Computed values

| compound | symmetry | system | theory | result |
|---|---|---|---|---|
| Sc2PdSi2 | P4/mbm, tetragonal | - | r2SCAN meta-GGA | lattice parameter a 6.360 Å; c-axis lattice parameter 4.181 Å; ρ 4.958 g/cm^3; average distance from each atom to its closest neighbor 2.558 Å; minimum distance between any two atoms 2.423 Å |
| Ca3MnGa3Ge2 | P-62m, hexagonal | - | r2SCAN meta-GGA | DOS within ~0.2 eV of EF 0.307 states/eV per atom; spin polarisation of the electronic states near the Fermi level -33.77 %; highest spin magnetic moment among all atomic sites 3.978 μB |
| (11-20) MgHf2C surface | R3m, rhombohedral | 6.5 Å film | BEEF-vdW | WF 3.46 eV |
| MgScCuZn | F-43m | neutral Zn-on-Cu antisite, 32-atom cell, from the pure elements | r2SCAN meta-GGA | formation enthalpy -0.26 eV |
| TiPtTe4 | P-3m1, trigonal | Sb_Pt center, 1 in 4 | HSE06+D3(BJ) | energy of substitution 2.04 eV |
| (001) Rh4Ni surface | Immm, orthorhombic | 19.7 Å film | r2SCAN meta-GGA | surface energy 2.59 J/m^2 |
| Mg2LaSi2 | I4/mmm, tetragonal | v_Mg[0] center, 25-atom cell | r2SCAN meta-GGA | mean outward displacement of first-shell atoms from the defect site -0.042 Å; largest displacement of a host atom 0.122 Å |
| CoNiPt2Se8 | P1, triclinic | - | HSE06 hybrid DFT | DOS within ~0.4 eV of EF 0.158 states/eV per atom |